First-principles data

Q: What does r2SCAN+rVV10 give for monoclinic ordered Ga0.5Al0.5Te (Cm, no. 8)?
A: The volume is 31.0 A^3/atom.

Q: What does r2SCAN0 give for tetragonal Ba26TmO26N (I4mm, no. 107)?
A: The volume is 20.8 A^3/atom.

Task: estimate the r2SCAN+rVV10 result for tetragonal Ag5Bi4Se4S5 (I4/mmm, no. 139).
Answer: volume 22.6 A^3/atom

Q: What does r2SCAN meta-GGA give for L21 Cu2ZrAl?
A: The volume is 14.9 A^3/atom.

Q: What does r2SCAN+rVV10 give for monoclinic OsPt3Sb3As3Te2 (P21, no. 4)?
A: The volume is 20.8 A^3/atom.

Q: What does MS2 give for triclinic Cs18Ti4O17 (P-1, no. 2)?
A: The volume is 25.8 A^3/atom.

Task: estimate the r2SCAN meta-GGA result for monoclinic V3(PO4)2 (vanadium(II) phosphate) (P21/c, no. 14).
Answer: volume 11.5 A^3/atom

Q: What does r2SCAN meta-GGA give for MAX-phase Sc2GaC?
A: The volume is 17.2 A^3/atom.

Task: estimate the r2SCAN meta-GGA result for Tl2ZnB2O5 (C2).
Answer: volume 16.3 A^3/atom

Task: estimate the r2SCAN meta-GGA result for Ni2FeTe4 (C2/m).
Answer: volume 21.5 A^3/atom

Task: estimate the r2SCAN meta-GGA result for triclinic NaGdGe38Se8S32 (P-1, no. 2).
Answer: volume 21.9 A^3/atom

Q: What does r2SCAN meta-GGA give for monoclinic ZnB2O4 (zinc metaborate) (C2/c, no. 15)?
A: The volume is 8.0 A^3/atom.

Task: estimate the r2SCAN+rVV10 result for monoclinic ordered Ga0.25Al0.75Sb0.5As0.5 (C2, no. 5).
Answer: volume 25.7 A^3/atom

Q: What does r2SCAN meta-GGA give for monoclinic CaYMgTaO6 (Pc, no. 7)?
A: The volume is 11.8 A^3/atom.

Q: What does r2SCAN meta-GGA give for Zn5I2O12 (Pn-3)?
A: The volume is 11.2 A^3/atom.

Q: What does r2SCAN meta-GGA give for orthorhombic MoBAs (Pmma, no. 51)?
A: The volume is 13.9 A^3/atom.

Task: estimate the HSEsol result for rhombohedral CsPb26Se26Br (R3m, no. 160).
Answer: volume 28.8 A^3/atom

Task: estimate the r2SCAN+rVV10 result for RhPt2 (I4/mmm).
Answer: volume 14.8 A^3/atom

Task: estimate the r2SCAN meta-GGA result for monoclinic ordered In0.5Al0.5Se0.5S0.5 (C2/c, no. 15).
Answer: volume 27.4 A^3/atom

Task: estimate the DFT-LDA result for Sc8WN10 (C2/m).
Answer: volume 11.1 A^3/atom

Q: What does r2SCAN+D4 give for monoclinic SiTeS (P21/c, no. 14)?
A: The volume is 28.6 A^3/atom.

Q: What does r2SCAN+rVV10 give for triclinic Li16Zn8Al16Se37S2 (P1, no. 1)?
A: The volume is 22.6 A^3/atom.

Task: estimate the r2SCAN meta-GGA result for tetragonal CrNb4V2SiO20 (P-4, no. 81).
Answer: volume 12.9 A^3/atom

Q: What does r2SCAN meta-GGA give for tetragonal Ba2AgInO4 (P4/mmm, no. 123)?
A: The volume is 18.6 A^3/atom.

Task: estimate the r2SCAN meta-GGA result for hexagonal YbAl3 (ytterbium trialuminide) (P63/mmc, no. 194).
Answer: volume 19.3 A^3/atom

Q: What does DFT (PBEsol) give for orthorhombic Sc4Ge7Cl (Cmcm, no. 63)?
A: The volume is 18.0 A^3/atom.

Q: What does r2SCAN+U give for Y2Ni2O7 (Fd-3m)?
A: The volume is 10.7 A^3/atom.

Q: What does r2SCAN meta-GGA give for orthorhombic HfMoO5 (Pnma, no. 62)?
A: The volume is 15.6 A^3/atom.

Task: estimate the HSE06+D3 result for tetragonal SrSiAs2 (I-42d, no. 122).
Answer: volume 23.9 A^3/atom

Q: What does r2SCAN+rVV10 give for MoSi2N4 (R3m)?
A: The volume is 10.3 A^3/atom.

Q: What does r2SCAN+rVV10 give for SnGe6Si (R3m)?
A: The volume is 23.7 A^3/atom.

Task: estimate the r2SCAN meta-GGA result for monoclinic NiPd3Si4 (P21/m, no. 11).
Answer: volume 14.1 A^3/atom